{"compound": "RuPt4Pd", "space_group": "P4/mmm", "system": "(110) surface, 3.9 Å film", "method": "MS-B86bl", "calculated bandgap [eV]": 0.0}
{"compound": "HgCs2Te2", "space_group": "#72", "method": "MACE-MPA-0+D3(BJ) (machine-learned potential)", "G_Hill [GPa]": 6.73, "Hill-averaged Young's modulus [GPa]": 17.85, "highest Γ-point phonon frequency of the simulation cell [cm-1]": 121.9, "Voigt-Reuss-Hill Poisson ratio ν_VRH": 0.326, "polycrystalline longitudinal sound velocity [km/s]": 2.220, "transverse acoustic velocity v_T in polycrystalline form [km/s]": 1.129}
{"compound": "Hg5CdTe6", "space_group": "#6", "system": "V_Te^{0} (site 2 of 6), 24-atom supercell", "method": "HSE06", "calculated largest energy gap near the Fermi level [eV]": 0.675, "calculated gap between the highest occupied and lowest unoccupied levels [eV]": 0.675}
{"compound": "Al2Cu2Pd2ZrHf", "space_group": "#115", "method": "vdW-DF2", "electronic DOS in a window of about ±0.4 eV centered on the Fermi energy [states/eV per atom]": 0.418}